First-principles data

## interstitial H near the interface of SiO2 on the polar faces of 4H-SiC, 4.1 Å into the amorphous SiO2 from interface 2, the C face, (000-1), of 4H-SiC against SiO2, bonded to 1 O at charge +1, bonded to 1 Si at charge -1
DFT-HSE06 results
remark: one site in one model; one charge is only metastable; this method missed its lab check
(+1/0) charge transition level above the VBM of 4H-SiC: 3.81 eV
E<sub>C</sub> − ε(+1/0) of 4H-SiC: -0.68 eV
Fermi level above the amorphous SiO<sub>2</sub> VBM at which charge states +1 and 0 have equal formation energy: 6.01 eV
energy from the +1/0 transition level up to the amorphous SiO<sub>2</sub> CBM: 1.46 eV